First-principles data

HISS predicts that F on O's site in amorphous InGaZnO4 (at an O site originally bonded to Zn at 1.92 Å, Zn at 1.95 Å, In at 2.09 Å, Zn at 2.22 Å) (remark: a learned potential made the glass; not checked against measurements; one site in one model) has an energy of reaction of ½F₂ with the oxygen vacancy of charge 0 to give a filled site of charge +1 (Fermi level at the bottom of the conduction band, negative if energetically favourable) of -4.58 eV and an energy of reaction of ½F₂ with the oxygen vacancy of charge +2 to give a filled site of charge +1 (Fermi level at the bottom of the conduction band, negative if energetically favourable) of -5.67 eV.

HSE06 (relaxed in HSE06) predicts that a-InGaZnO (In:Ga:Zn = 1:2:1) with one O atom replaced by N (on the O site with neighbors Ga (1.95 Å), Ga (1.98 Å), Zn (2.03 Å) and In (2.16 Å) in the pristine host) (remark: a learned potential made the glass; not checked against measurements, and a related check on crystals missed; one site in one model) has an energy of reaction of ½N₂ with the oxygen vacancy of charge 0 to give a filled site of charge -1 (Fermi level at the bottom of the conduction band, negative if energetically favourable) of -0.21 eV and an energy of reaction of ½N₂ with the oxygen vacancy of charge +2 to give a filled site of charge -1 (Fermi level at the bottom of the conduction band, negative if energetically favourable) of -0.70 eV.

r2SCAN gives N on O's site in amorphous Ga2O3 (at an O site originally bonded to Ga at 1.82 Å, Ga at 1.91 Å, Ga at 1.95 Å) (remark: a learned potential made the glass; not checked against measurements, and a related check on crystals missed; one site in one model) an energy of reaction of ½N₂ with the oxygen vacancy of charge 0 to give a filled site of charge -1 (Fermi level at the bottom of the conduction band, negative if energetically favourable) of -0.03 eV and an energy of reaction of ½N₂ with the oxygen vacancy of charge +2 to give a filled site of charge -1 (Fermi level at the bottom of the conduction band, negative if energetically favourable) of -0.38 eV.

HSE06 predicts that substitutional F on the O site in amorphous In-Ga-O (In:Ga = 1:5) (O site originally coordinated by two Ga at 1.84 and 1.87 Å and one In at 2.09 Å) (remark: a learned potential made the glass; not checked against measurements; one site in one model; includes a lasting rearrangement of the glass) has an energy of reaction of ½F₂ with the oxygen vacancy of charge 0 to give a filled site of charge +1 (Fermi level at the bottom of the conduction band, negative if energetically favourable) of -4.06 eV and an energy of reaction of ½F₂ with the oxygen vacancy of charge +2 to give a filled site of charge +1 (Fermi level at the bottom of the conduction band, negative if energetically favourable) of -5.56 eV.

HSE06 gives substitutional F on the O site in amorphous In-Zn-O (In:Zn = 2:1) (at an O site originally bonded to Zn at 1.87 Å, In at 2.04 Å, Zn at 2.05 Å) (remark: a learned potential made the glass; not checked against measurements; one site in one model) an energy of reaction of ½F₂ with the oxygen vacancy of charge 0 to give a filled site of charge +1 (Fermi level at the bottom of the conduction band, negative if energetically favourable) of -4.07 eV and an energy of reaction of ½F₂ with the oxygen vacancy of charge +2 to give a filled site of charge +1 (Fermi level at the bottom of the conduction band, negative if energetically favourable) of -4.93 eV.

r2SCAN predicts that F on O's site in amorphous In2O3 (at an O site originally bonded to In at 2.09 Å, In at 2.10 Å, In at 2.17 Å) (remark: a learned potential made the glass; not checked against measurements; one site in one model) has an energy of reaction of ½F₂ with the oxygen vacancy of charge 0 to give a filled site of charge +1 (Fermi level at the bottom of the conduction band, negative if energetically favourable) of -5.54 eV and an energy of reaction of ½F₂ with the oxygen vacancy of charge +2 to give a filled site of charge +1 (Fermi level at the bottom of the conduction band, negative if energetically favourable) of -4.44 eV.

HISS gives F on O's site in amorphous Ga-Zn oxide (Ga:Zn = 2:1) (at an O site originally bonded to Ga at 1.83 Å, Ga at 1.94 Å, Zn at 2.09 Å) (remark: a learned potential made the glass; not checked against measurements; one site in one model) an energy of reaction of ½F₂ with the oxygen vacancy of charge 0 to give a filled site of charge +1 (Fermi level at the bottom of the conduction band, negative if energetically favourable) of -4.05 eV and an energy of reaction of ½F₂ with the oxygen vacancy of charge +2 to give a filled site of charge +1 (Fermi level at the bottom of the conduction band, negative if energetically favourable) of -6.19 eV.

HSE06 predicts that F on O's site in amorphous In-Ga-Zn oxide (In:Ga:Zn = 5:1:3) (at an O site originally bonded to Ga at 1.92 Å, Zn at 2.14 Å, In at 2.26 Å, In at 2.28 Å) (remark: a learned potential made the glass; not checked against measurements; one site in one model) has an energy of reaction of ½F₂ with the oxygen vacancy of charge 0 to give a filled site of charge +1 (Fermi level at the bottom of the conduction band, negative if energetically favourable) of -4.95 eV and an energy of reaction of ½F₂ with the oxygen vacancy of charge +2 to give a filled site of charge +1 (Fermi level at the bottom of the conduction band, negative if energetically favourable) of -4.40 eV.

HSE06 (relaxed in HSE06) gives a-InGaZnO (In:Ga:Zn = 2:1:2) with one O atom replaced by F (first shell of the O site before the defect is introduced: Zn at 2.01 Å, In at 2.08, 2.19 and 2.24 Å) (remark: a learned potential made the glass; not checked against measurements; one site in one model) an energy of reaction of ½F₂ with the oxygen vacancy of charge 0 to give a filled site of charge +1 (Fermi level at the bottom of the conduction band, negative if energetically favourable) of -4.00 eV and an energy of reaction of ½F₂ with the oxygen vacancy of charge +2 to give a filled site of charge +1 (Fermi level at the bottom of the conduction band, negative if energetically favourable) of -5.35 eV.

HSE06 predicts that substitutional F on the O site in amorphous In-Zn-O (In:Zn = 1:2) (O site, d(O–Zn) = 1.95, 2.03 Å and d(O–In) = 2.12, 2.51 Å in the pristine structure) (remark: a learned potential made the glass; not checked against measurements; one site in one model) has an energy of reaction of ½F₂ with the oxygen vacancy of charge 0 to give a filled site of charge +1 (Fermi level at the bottom of the conduction band, negative if energetically favourable) of -4.55 eV and an energy of reaction of ½F₂ with the oxygen vacancy of charge +2 to give a filled site of charge +1 (Fermi level at the bottom of the conduction band, negative if energetically favourable) of -4.21 eV.

HSE06 (relaxed in HSE06) gives a-InGaZnO (In:Ga:Zn = 10:1:1) with one O atom replaced by F (O site originally coordinated by two Ga at 1.86 and 1.87 Å and one Zn at 1.97 Å) (remark: a learned potential made the glass; not checked against measurements; one site in one model) an energy of reaction of ½F₂ with the oxygen vacancy of charge 0 to give a filled site of charge +1 (Fermi level at the bottom of the conduction band, negative if energetically favourable) of -5.27 eV and an energy of reaction of ½F₂ with the oxygen vacancy of charge +2 to give a filled site of charge +1 (Fermi level at the bottom of the conduction band, negative if energetically favourable) of -3.46 eV.

r2SCAN gives F on O's site in amorphous In-Ga-Zn oxide (In:Ga:Zn = 2:3:1) (at an O site originally bonded to Ga at 1.84 Å, Ga at 1.85 Å, In at 2.16 Å) (remark: a learned potential made the glass; not checked against measurements; one site in one model) an energy of reaction of ½F₂ with the oxygen vacancy of charge 0 to give a filled site of charge +1 (Fermi level at the bottom of the conduction band, negative if energetically favourable) of -4.56 eV and an energy of reaction of ½F₂ with the oxygen vacancy of charge +2 to give a filled site of charge +1 (Fermi level at the bottom of the conduction band, negative if energetically favourable) of -4.65 eV.

HSE06 gives F on O's site in amorphous In-Ga oxide (In:Ga = 3:1) (at an O site originally bonded to Ga at 1.85 Å, In at 2.17 Å, In at 2.31 Å, In at 2.32 Å) (remark: a learned potential made the glass; not checked against measurements; one site in one model) an energy of reaction of ½F₂ with the oxygen vacancy of charge 0 to give a filled site of charge +1 (Fermi level at the bottom of the conduction band, negative if energetically favourable) of -4.29 eV and an energy of reaction of ½F₂ with the oxygen vacancy of charge +2 to give a filled site of charge +1 (Fermi level at the bottom of the conduction band, negative if energetically favourable) of -4.32 eV.

HSE06 gives N on O's site in amorphous Ga-Zn oxide (Ga:Zn = 1:1) (at an O site originally bonded to Ga at 1.80 Å, Zn at 1.85 Å, Zn at 1.96 Å) (remark: a learned potential made the glass; not checked against measurements, and a related check on crystals missed; one site in one model) an energy of reaction of ½N₂ with the oxygen vacancy of charge 0 to give a filled site of charge -1 (Fermi level at the bottom of the conduction band, negative if energetically favourable) of 0.42 eV and an energy of reaction of ½N₂ with the oxygen vacancy of charge +2 to give a filled site of charge -1 (Fermi level at the bottom of the conduction band, negative if energetically favourable) of -1.21 eV.

HSE06 gives a-InGaZnO (In:Ga:Zn = 3:1:2) with one O atom replaced by F (O site, d(O–Zn) = 1.96, 2.05 Å and d(O–In) = 2.11, 2.31 Å in the pristine structure) (remark: a learned potential made the glass; not checked against measurements; one site in one model) an energy of reaction of ½F₂ with the oxygen vacancy of charge 0 to give a filled site of charge +1 (Fermi level at the bottom of the conduction band, negative if energetically favourable) of -4.79 eV and an energy of reaction of ½F₂ with the oxygen vacancy of charge +2 to give a filled site of charge +1 (Fermi level at the bottom of the conduction band, negative if energetically favourable) of -4.20 eV.

HSE06 (relaxed in HSE06) predicts that N on O's site in amorphous Ga-Zn oxide (Ga:Zn = 1:2) (at an O site originally bonded to Ga at 1.86 Å, Ga at 1.87 Å, Zn at 2.00 Å) (remark: a learned potential made the glass; not checked against measurements, and a related check on crystals missed; one site in one model) has an energy of reaction of ½N₂ with the oxygen vacancy of charge 0 to give a filled site of charge -1 (Fermi level at the bottom of the conduction band, negative if energetically favourable) of -0.52 eV and an energy of reaction of ½N₂ with the oxygen vacancy of charge +2 to give a filled site of charge -1 (Fermi level at the bottom of the conduction band, negative if energetically favourable) of -1.26 eV.